the (100) orthorhombic In3Al2As2Sb3 surface [Imm2] (film 4.4 angstroms in thickness) was studied in PET-OMat-S (machine-learned potential), where its surface formation energy equals 0.37 J/m².
Within PET-OMAD-S (machine-learned potential), the (001) orthorhombic ZrPtSi surface [Pnma] (film 11.3 angstroms in thickness) is found to have a surface formation energy of 2.37 J/m².
Within PBE, the (110) bcc elemental tantalum surface (film 11.6 angstroms in thickness) is found to have a surface formation energy of 2.34 J/m². Experiment gives Ta (Im-3m) a mean surface energy of 2.5 J/m² (at the melting point).
Within LDA, the (11-20) rhombohedral Sn2CGe surface [R3m] (film 7.7 angstroms in thickness) is found to have a surface formation energy of 0.73 J/m².
Within PBEsol, the (101) surface of ZrGeSb [P4/nmm] (10.4 Å film) is found to have a surface formation energy of 1.36 J/m².
Within LDA (VWN), the (0001) face of gray antimony (Sb) (film 3.7 angstroms in thickness) (remark: doubtful: it includes the strain energy of another functional's geometry) is found to have a surface formation energy of 0.34 J/m².
the (10-10) trigonal Sc2InAl3N6 surface [P31m] (film 4.9 angstroms in thickness) was studied in PBEsol, where its surface formation energy equals 1.70 J/m².
the (11-20) hexagonal HfVN2 surface [P-6m2] (film 8.8 angstroms in thickness) was studied in r2SCAN, where its surface formation energy equals 2.15 J/m².
Within PBE+D4, the (0001) covellite copper(II) sulphide surface (film 21.6 angstroms in thickness) (remark: doubtful: it includes the strain energy of another functional's geometry) is found to have a surface formation energy of 0.93 J/m².
The (100) surface of LaNi2Ge2 [I4/mmm] (6.2 Å film) was studied in r2SCAN (remark: doubtful: it includes the strain energy of another functional's geometry), where its surface formation energy equals 1.41 J/m².
Within CHGNet 0.3.0+D3(BJ) (machine-learned potential), the (100) alpha-cristobalite silicon(IV) oxide surface [P4_12_12] (film 10.1 angstroms in thickness) is found to have a surface formation energy of 2.16 J/m². As measured, SiO2 (phase not stated) has a mean surface energy of 0.287 J/m² (surface free energy in vacuo).
the (010) orthorhombic nickel monogermanide surface [Pnma] (film 8.7 angstroms in thickness) was studied in r2SCAN (remark: doubtful: it includes the strain energy of another functional's geometry), where its surface formation energy equals 1.60 J/m².
the (11-20) rhombohedral RuCoAl4 surface [R-3m] (film 6.1 angstroms in thickness) was studied in MS2 (remark: doubtful: it includes the strain energy of another functional's geometry), where its surface formation energy equals 1.67 J/m².
the (0001) hexagonal gadolinium sesquioxide surface [P-3m1] (film 11.5 angstroms in thickness) was studied in LDA, where its surface formation energy equals 1.04 J/m².
The (100) surface of FeCoPt [Imm2] (6.6 Å film) was studied in SevenNet-0 (machine-learned potential), where its surface formation energy equals 2.04 J/m².
the (001) CrB-type calcium monosilicide surface (film 7.7 angstroms in thickness) was studied in r2SCAN (remark: doubtful: it includes the strain energy of another functional's geometry), where its surface formation energy equals 0.85 J/m².